DFT results

PBEsol predicts that the barium strontium niobium oxide Ba2SrNb3O9 [Cmmm] has a N(E) within ~0.4 eV of EF of 0.241 states/eV per atom.
r2SCAN predicts that BaSrCo4P8 [P4/mmm] (+2% biaxial strain in the (001) plane) has a N(E) within ~0.4 eV of EF of 0.530 states/eV per atom and an avg. in-plane stress (+ = tension) of 4.154 GPa.
HSE06 predicts that the Pt-Au compound PtAu15 [P-6m2] has a N(E) within ~0.4 eV of EF of 0.269 states/eV per atom.
vdW-DF-cx gives HfZrIn6 [P4/nmm] a N(E) within ~0.4 eV of EF of 0.322 states/eV per atom.
LDA predicts that Al3 As2 B3 Sb4 [P3m1] (-2.4% biaxial strain in the (0001) plane, other dimensions held) has a N(E) within ~0.4 eV of EF of 0.141 states/eV per atom.
OFR2 gives the Hf-Co-Cu-Au compound Hf6Co4Cu5Au [Amm2] (at 4 GPa) a N(E) within ~0.4 eV of EF of 0.703 states/eV per atom.
PBEsol gives the Zn-Ni-Cu-Ag compound Zn2Ni12CuAg [Cmmm] (-1.5% biaxial strain in the (001) plane) a N(E) within ~0.4 eV of EF of 1.326 states/eV per atom, a near-EF spin polarization of -41.62 %, a maximum site-projected spin moment of 0.468 μB, a strain energy of 5.093 meV atom⁻¹ and an avg. in-plane stress (+ = tension) of -5.015 GPa.
TM gives the iron nickel boride FeNi2B [Pnma] (+1.5% biaxial strain in the (001) plane, other dimensions held) a N(E) within ~0.4 eV of EF of 0.708 states/eV per atom, a near-EF spin polarization of -45.30 % and a maximum site-projected spin moment of 2.497 μB.
PBEsol+SOC gives the Sr-Ca-Pd-Sn compound SrCaPd8Sn4 [I422] (on the lattice of SrCaNi8Sn4) a N(E) within ~0.4 eV of EF of 0.368 states/eV per atom.
LDA gives the tantalum vanadium molybdenum silicide TaV2Mo2Si10 [I4/mmm] a N(E) within ~0.4 eV of EF of 0.291 states/eV per atom.
optB86b-vdW predicts that the Ni-Pb compound NiPb4 [P3_121] has a N(E) within ~0.4 eV of EF of 0.534 states/eV per atom.
r2SCAN gives Cu1 La2 O12 Sr2 W2 [R-3m] a N(E) within ~0.4 eV of EF of 0.141 states/eV per atom, a near-EF spin polarization of -99.94 % and a maximum site-projected spin moment of 0.673 μB.
r2SCAN predicts that RuCo2Ni2Si10 [R3m] (at 6 GPa) has a N(E) within ~0.4 eV of EF of 0.242 states/eV per atom.
LDA gives Pd3Au8 [C2/m] a N(E) within ~0.4 eV of EF of 0.311 states/eV per atom.
LDA predicts that Co4 Ge1 Si1 [Pmn2_1] has a N(E) within ~0.4 eV of EF of 1.146 states/eV per atom, a near-EF spin polarization of -8.57 % and a maximum site-projected spin moment of 0.318 μB.
r2SCAN gives Hf5TaC6 [C2/m] a N(E) within ~0.4 eV of EF of 0.151 states/eV per atom.
mBEEF predicts that the hafnium titanium nitride HfTi4N [C2/c] has a N(E) within ~0.4 eV of EF of 0.858 states/eV per atom.
PBEsol predicts that the ruthenium silicide RuSi2 [Pnnm] (on the lattice of CoSi2) has a N(E) within ~0.4 eV of EF of 0.533 states/eV per atom.
mBEEF predicts that the titanium ruthenium silicide TiRuSi [Pnma] (-2% uniaxial strain along [010]) (remark: doubtful: the average over energy may be far from the value at the Fermi level itself, and can even change the other way) has a N(E) within ~0.4 eV of EF of 0.482 states/eV per atom.
r2SCAN gives Ge2 Ru4 Si2 Ta1 Zr2 [Immm] a N(E) within ~0.4 eV of EF of 0.506 states/eV per atom.
rev-vdW-DF2 predicts that the tantalum tin selenide TaSn3Se8 [P-3m1] has a N(E) within ~0.4 eV of EF of 0.237 states/eV per atom.
OFR2 gives HfZrSn2As2 [P4mm] a N(E) within ~0.4 eV of EF of 0.439 states/eV per atom.
r2SCAN gives As1 C2 Ti3 [P6_3/mmc] a N(E) within ~0.4 eV of EF of 0.418 states/eV per atom.
r2SCAN+D3(BJ) gives Nb2 S7 Se1 W2 [P3m1] (+5.4% shear strain between [1-100] and [0001]) a N(E) within ~0.4 eV of EF of 0.359 states/eV per atom, a strain energy of 1.784 meV atom⁻¹ and a shear stress of 0.366 GPa.